[r²SCAN] Ag2In3Sn4 (space group C2/m): average Ag Bader charge = -0.34 e, average In Bader charge = 0.26 e, average Sn Bader charge = -0.03 e
[r²SCAN] MgTa3Ru4 (space group Pmmm) (remark: metallic, and in good metals electrons carry most of the heat): bulk-to-shear modulus ratio = 2.16, vl = 5.42 km/s, vt = 2.90 km/s, average acoustic velocity = 3.24 km/s, Debye temperature (ΘD) = 387 K, lower limit of lattice thermal conductivity = 1.0 W/(m·K)
[r²SCAN] CrRh3Ga2 (space group Cmmm): average Cr Bader charge = 0.93 e, average Rh Bader charge = -0.72 e, average Ga Bader charge = 0.62 e
[r²SCAN+rVV10] BiNi2Te3 (space group P-3m1): plasma energy ħω_p = 4.13 eV, Fermi-surface rms average of vF = 5.16 ×10⁵ m/s, ρλ = 16.0 ×10⁻¹⁶ Ω m², lowest free-carrier plasma energy = 3.30 eV, highest plasma frequency ωp in any direction = 4.49 eV, ρλ product along the best axis = 13.8 ×10⁻¹⁶ Ω m²